Computed values

Q: What does DD-PBE0 on HSE06 geometries give for a zinc–titanium defect pair (Zn_Al–Ti_Al) in AlN (aluminum nitride) (charge +1, spin 1/2, about Cs symmetry, nucleus: Ti with 4 N at 1.89 to 1.93 Å, part of the defect, 4.95 Å from the atom with the most spin)?
A: The atomic spin population (Voronoi partitioning) is 0.002 electrons.

Q: What does r²SCAN give for Mg on Hf's site next to Y on Zr's site in HfZrO4 (Pc) (an ordered alloy, in its lowest form at each charge) (remark: the pair may not be bound; not checked against measurements)?
A: The lowest principal value of the force dipole tensor at defect charge q = -3, Fermi level at the top of the valence band (positive when it dilates the crystal) is 5.9 eV, the intermediate principal component of the defect elastic dipole in charge state -3, Fermi energy at the valence-band maximum, positive for a defect that expands the host is 16.2 eV and the most positive principal value of the elastic dipole tensor for charge state -3, Fermi level pinned at the VBM (positive for an expansive defect) is 18.3 eV.

Q: What does PBEsol give for the band of the antisymmetric deformation of SiH3 bonded to Ge (2 modes per cell) at the reacting site after the step SiH3CH3(g) → SiH3* + CH3* (at the two atoms of one dimer (bare Si and bare Ge)) on (001) face of silicon (2×1 structure, rest of the surface covered with H) (2.4 nm² supercell) (remark: not checked against measurements; the product may have lower forms)?
A: The out-of-plane IR intensity per cell is 1.5 km/mol.

Task: estimate the harmonic transition-state theory on RPBE//rev-vdW-DF2 result for the NiSi(010) surface step SiClI₃(ad) → SiClI₂(ad) + I(ad) (Ni/Si-terminated, cell edges b < a < c) (remark: it probably has a faster way to split; no saddle, as the path falls straight to the products; a reactant or product has no intact minimum).
Answer: log10 of the backward rate constant in site⁻¹ s⁻¹ at 300 °C and unit coverages 2.9

Q: What does RPBE on rescaled rev-vdW-DF2 geometries give for an interstitial P atom in the subsurface layers of the Al/Ni-terminated NiAl(110) slab (P areal density 1.4 nm⁻², energetically preferred site between 2.15 and 4.3 Å deep) (remark: the same calculation in rev-vdW-DF2 missed its lab check on pure metals; a host atom moved far off its site; metastable, as a structure with a displaced host atom lies lower)?
A: The E_abs(P) vs. PH₃(g) − 3/2 H₂(g) (exothermic if < 0) is 3.05 eV and the energy relative to adsorbed P is 3.71 eV.

Q: What does r2SCAN+rVV10 give for the reaction MeOH → OMe* + H* (dissociative adsorption) on (2×1) oxygen-covered W(110) surface at half-monolayer coverage in threefold sites (surface cell area 1.13 nm²)?
A: The ZPE(TS) − ZPE(adsorbed state) is -0.14 eV, the zero-point energy correction to the transition-state energy relative to the separated reactants is -0.07 eV, the zero-point energy correction to the adsorption energy before reaction is 0.08 eV and the ZPE correction to the reaction energy, separated reactants → product is 0.04 eV.

Q: What does PBEsol give for PtSi (platinum silicide) (#62) (MnP-type cell with c > a > b, [010] shear loading on (101), otherwise stress-free) (remark: in r2SCAN the structure is unstable, or nearly so, even before it's strained)?
A: The Cauchy shear stress at 1.4% shear strain is 1.00 GPa, the Cauchy shear stress at 3.5% shear strain is 2.47 GPa, the Cauchy shear stress at 7% shear strain is 4.67 GPa, the Cauchy shear stress at 10.5% shear strain is 6.42 GPa, the Cauchy shear stress at 14% shear strain is 7.53 GPa and the Cauchy shear stress at 15.8% shear strain is 7.81 GPa.

Task: estimate the RPBE result for a single Al atom adsorbed on the Ni(111) surface at a biaxial tensile strain of 1.5% (remark: not checked against measurements).
Answer: E_a for hopping along the fast-diffusion direction 0.079 eV

Task: estimate the PBEsol on rescaled r2SCAN geometries result for a freestanding NW (wire axis ∥ [110], D = 1.04 nm) of TaC (tantalum carbide) (#225) (wire stoichiometry Ta₁₂C₁₂, 24 atoms in the 1D unit cell, temperature 300 K, axial current flow) (remark: not checked against measurements).
Answer: ballistic conductance at E − E_F = -0.2 eV 7.88 G₀, ballistic conductance at E − E_F = -0.1 eV 5.95 G₀, ballistic conductance at E − E_F = +0.1 eV 4.79 G₀ and ballistic conductance at E − E_F = +0.2 eV 5.19 G₀

Task: estimate the LAK on r2SCAN geometries result for an O atom (bonded to 2 Ga and 2 Zn; 3.38 Å from the defect) at an O vacancy with one H 2.5 Å away (charge -1; as H on metal; the missing O was bonded to 1 Ga and 2 Zn; the metals nearest to the vacant site are Ga at 1.6 Å, Zn at 1.7 Å, Zn at 2.2 Å, Ga at 2.9 Å and Ga at 3.3 Å) in amorphous gallium zinc oxide with an atomic Ga:Zn ratio of 1:1 (remark: such values missed their lab check; a learned potential made the glass; metals trap two of the electrons).
Answer: C_Q(¹⁷O) -4.17 MHz

Q: What does r2SCAN+rVV10 give for the band of the Al-O stretch of OH bonded to two Al (the higher in wavenumber of 2 such; 3 modes per cell) at the reacting site after the step O-H* + Hf(MeCp)2Me(OMe) → O-Hf(MeCp)2(OMe)* + CH4 on hydroxylated α-Al2O3(0001), with 15.3 bridging OH per nm² (1.4 nm² cell) (remark: not checked against measurements; the product may have lower forms)?
A: The out-of-plane IR intensity per cell is 120 km/mol.

Q: What does r²SCAN give for a tantalum–lutetium defect pair (Ta_Hf–Lu_Hf) in m-HfO₂ (in the q = 0 charge state)?
A: The Bader effective charge of an individual O atom at a distance of 4.1 Å from the defect center is -1.36 e.

Task: estimate the result of a mean-field microkinetic model on optB88-vdW//rev-vdW-DF2 (worse than guessing on published processes) for thermal ALD of Ir on Ir(100) from Ir(CH2CHCH2)(CO)3, then H2O (doses: 10 Pa for 2 s then 100 Pa for 10 s, with 5 s purges) (remark: this model missed its lab check; the precursor already loosens a ligand as it lands; the model has no sink for the precursor's carbon, so any that stays limits growth; near this end, growth that counts as self-limited may still rise with the dose).
Answer: minimum ALD-window substrate temperature (50–400 °C scanned) 225 °C

Task: estimate the rev-vdW-DF2 result for the band of the Al-O stretch of OH bonded to Al and In (one mode per cell) at the reacting site before the step O-H* + O-AlCl2* → (O)2AlCl* + HCl (earlier: AlCl3 monomer binds at O-H and loses Cl as HCl) on amorphous InGaZnO₄ slab bearing 6.9 OH per square nanometer of surface (1.2 nm² supercell) (remark: such values missed their lab check in r2SCAN+rVV10; one small patch, and a learned potential made the glass; other bonds also changed, which the equation doesn't show).
Answer: harmonic frequency ω 676 cm^-1

Task: estimate the HSE06 on r2SCAN geometries result for a Zn atom (bonded to 4 O; 3.53 Å from the defect) at an O vacancy holding two H (charge +2; as one H on metal and a hydroxyl; the missing O was bonded to 1 Ga and 3 Zn; nearest metals Ga at 1.7 Å, Zn at 2.1 Å, Zn at 2.1 Å, Zn at 2.3 Å and Zn at 3.4 Å) in amorphous Ga-Zn oxide (Ga:Zn = 1:5) (remark: such values missed their lab check; a learned potential made the glass).
Answer: electric quadrupole interaction constant C_Q(⁶⁷Zn) 16.3 MHz

Task: estimate the r2SCAN+rVV10 result for SiH2(NEt2)2 adsorbed on bare Pt(111) (coverage 0.60 per nm², reacted: split into SiC8H20N2 (on Pt) and 2 × H (on Pt), 2 Si-H bonds opened) (remark: this method missed its lab check; other products may be lower).
Answer: reaction energy for chemisorption from the gas, with reaction at the surface (negative = exothermic) -4.91 eV

Q: What does LAK on r2SCAN geometries give for a Zn atom (bonded to 4 O; 2.96 Å from the defect) at an O vacancy with one H 4.3 Å away (charge -1; as H on metal; the missing O was bonded to 2 In and 2 Zn; the metals nearest to the vacant site are In at 1.7 Å, Zn at 1.9 Å, Zn at 2.0 Å, Zn at 2.6 Å and Zn at 3.3 Å) in In-Ga-Zn oxide (amorphous, 1:1:2 metal atomic ratio) (remark: such values missed their lab check; a learned potential made the glass; it may ionize in a larger cell; metals trap two of the electrons, and in HSE06 such forms are almost never as stable as charge +1; includes a lasting rearrangement of the glass)?
A: The electric quadrupole interaction constant C_Q(⁶⁷Zn) is 20.1 MHz.

Task: estimate the RPBE at r2SCAN's lattice result for Si on Ga's site in CuAu-I ordered InGaAs2 (P-4m2) (In and Ga in alternate (001) planes (the real alloy is mostly random), charge +1, D2d symmetry, local vibrational mode: the highest of 2, 2-fold degenerate).
Answer: harmonic vibrational frequency (64-site supercell, single k-point) 360 cm^-1

Task: estimate the transition-state theory on HSE06-D3(BJ)//r2SCAN+rVV10 result for the reaction OH* + EtOH → OEt* + H2O (surface group's replacement) on (101)-oriented alpha-cristobalite SiO₂ with a silanol number of 4.9 OH/nm2 (all single silanols) (1.63 nm² surface cell) (remark: not checked against measurements).
Answer: log10(r/s⁻¹) per free site from the gas at 1 Torr and 100 °C -8.7, log10(r/s⁻¹) per free site from the gas at 1 Torr and 200 °C -6.8, log10(r/s⁻¹) per free site from the gas at 1 Torr and 300 °C -5.6, log10(r/s⁻¹) per free site from the gas at 1 Torr and 400 °C -4.7, base-10 logarithm of the forward reaction rate constant (s⁻¹) from the adsorbed complex at 100 °C -7.1 and base-10 logarithm of the forward reaction rate constant (s⁻¹) from the adsorbed complex at 200 °C -3.1

Q: What does PBE0-D3(BJ)/SMD//B3LYP-D4 give for Si-H scission by F⁻ (aq., SiH(SiH₃)F-H cluster for Si) (associative pathway, 3 additional explicit waters, etchant concentration 1 mol/L) (remark: this method missed its lab check; no saddle was found, so a constrained structure stands in for it)?
A: The Gibbs free energy of the first transition state (Si-F bond formation) relative to the separated reactants at 25 °C is 31.9 kJ/mol.

Q: What does r²SCAN give for wurtzite-type AlN with calcium substituted on 16.7% and zirconium on 16.7% of the cation sites ((0001) film, +1% biaxial strain, Al₃₂Ca₈Zr₈N₄₈ SQS cell, homogeneous polarization switching via the h-BN-like structure) (remark: not checked against measurements)?
A: The ferroelectric switching barrier is 258.9 meV per formula unit, the E_reversed − E_initial (dopants fixed in place) is -15.6 meV per formula unit and the spontaneous polarisation along c, taken as half the switched charge is 105.6 μC/cm².

Task: estimate the r²SCAN result for a Zn atom (bonded to 4 O; to 5 O without the defect; 2.72 Å from the defect) at an O vacancy (charge 0; the missing O was bonded to 2 Ga and 1 Zn; nearest metals Ga at 1.5 Å, Ga at 1.6 Å, Zn at 2.7 Å, Ga at 3.0 Å and Ga at 3.5 Å) in In-Ga-Zn oxide (amorphous, 1:4:1 metal atomic ratio) (remark: such values missed their lab check; a learned potential made the glass).
Answer: electric quadrupole interaction constant C_Q(⁶⁷Zn) 26.8 MHz and η (EFG) 0.73

Q: What does r²SCAN give for a Ga atom (bonded to 4 O; 3.36 Å from the defect) at an O vacancy holding one H (charge +1; as H on metal; the missing O was bonded to 3 Ga; nearest metals Ga at 1.9 Å, Ga at 1.9 Å, Ga at 2.2 Å, Ga at 3.2 Å and Ga at 3.4 Å) in Ga₂O₃ in the amorphous phase (remark: such values missed their lab check; a learned potential made the glass)?
A: The quadrupole interaction constant C_Q of the ⁷¹Ga nucleus is 21.1 MHz and the η (EFG) is 0.43.

Q: What does r2SCAN ΔSCF on r2SCAN+rVV10 geometries give for a C atom (in C6H18N3Ti; bonded to 3 H and N; one of 6 alike) of the adsorbed product of the step O-H* + Ti(NMe2)4 → O-Ti(NMe2)3* + HNMe2 on hydroxylated m-ZrO₂(-111) slab with 4.5 bridge-bonded OH per nm² of surface (adsorption density 0.75 nm⁻²) (remark: not checked against measurements; the product may have lower forms)?
A: The ΔBE(C 1s) referenced to C with 3 H neighbors and one N neighbor in gaseous Ti(NMe2)4, 8-atom average is -0.84 eV, the initial-state part of the C 1s shift (relative to C bonded to 3 H and N in gaseous Ti(NMe2)4, a mean over 8 such atoms) is 0.29 eV and the final-state (screening) part of the C 1s shift (relative to C bonded to 3 H and N in gaseous Ti(NMe2)4, a mean over 8 such atoms) is -1.13 eV.

Q: What does PBE0-D3(BJ) on r2SCAN+rVV10 geometries give for the reaction La-O + CH3OH → La-OCH3 + H-O of one molecule with one La-O bond in La₂O₃ glass (one La–O bond (2.36 Å, chosen for a low saddle-point energy), La under attack 6-fold coordinated by O, leaving O 4-fold by La at 98°, 102° and 103° to the bond) (remark: a learned potential made the glass; the molecule falls apart with no barrier; the attacked bond doesn't fully break)?
A: The theoretical E_g (supercell, Γ, product state) is 5.43 eV.

Task: estimate the RPBE//rev-vdW-DF2 result for HCHO* → HCO* + H*, Ru(0001), 3.1 Me-amd nm⁻² precoverage (1.59 nm² cell, Me-amd: N,N'-dimethylacetamidinate) (remark: any barrier to entering the layer is left out).
Answer: E_TS relative to the gas-phase reactant 0.07 eV

Q: What does r2SCAN+rVV10 on rescaled rev-vdW-DF2 geometries give for H substituting for one Co atom in the top layer of Co/Si-terminated CoSi₂(110) (H at the side of the vacancy, vacancy formation included) (remark: the same calculation in rev-vdW-DF2 missed its lab check on pure metals)?
A: The energy to substitute H for Co, with H from ½ H₂(g) and Co returned to ferromagnetic Co(s) is 0.92 eV and the E_segr from a like site at 3.8 Å depth to this site (negative if exothermic) is -1.47 eV.

Q: What does r²SCAN give for an In atom (bonded to 6 O at 2.13 to 2.43 Å) in amorphous indium zinc oxide with an atomic In:Zn ratio of 5:1 (pristine structure from quench run 7) (remark: such values missed their lab check, which had only other elements; a learned potential made the glass)?
A: The ¹¹⁵In quadrupolar coupling constant C_Q is 178 MHz and the η (EFG) is 0.73.

Q: What does rev-vdW-DF2 give for AlH(CH3) adsorbed on Al/Cu-terminated η2-CuAl(001) (axes b < c < a) (remark: this method missed its lab check)?
A: The E_form (ref. Al(s), CH₄(g)) is -0.26 eV.

Task: estimate the LAK on r2SCAN geometries result for an O atom (bonded to 4 Zn; 3.07 Å from the defect) at interstitial H (charge -1; as a hydroxyl; nearest metals Zn at 2.4 Å, Zn at 2.5 Å, Zn at 2.7 Å, Zn at 2.8 Å and In at 2.8 Å) in amorphous In-Zn oxide (In:Zn = 1:5) (remark: such values missed their lab check; a learned potential made the glass; it may ionize in a larger cell; metals trap two of the electrons, and in HSE06 such forms are almost never as stable as charge +1; includes a lasting rearrangement of the glass).
Answer: C_Q(¹⁷O) -2.48 MHz

Task: estimate the HSE06+D3(BJ) result for a regular Sn-Al bond with added 2 H near the interface of amorphous Al2O3 on SnO(001) (0.7 Å into the SnO from interface 1) (remark: one site in one model; not checked against measurements).
Answer: binding energy of 2 H relative to free atoms (positive = bound), in charge state 0 before and after 3.47 eV

Q: What does ωB97M-V/SMD//B3LYP-D4 give for the SiH(SiH₃)(OH)-H + H₂O₂ reaction (aqueous Si-H oxidation, cluster model of Si) (reactants plus 3 explicit H2O, etchant conc. 1 M, multistep oxidative route) (remark: this method missed its lab check; the change with temperature is unreliable)?
A: The activation free energy at 80 °C (largest rise from the reactants or any earlier minimum) is 134.6 kJ/mol and the log10 k (Eyring, per bond, k in s⁻¹, 80 °C, 1 M etchant) is -7.0.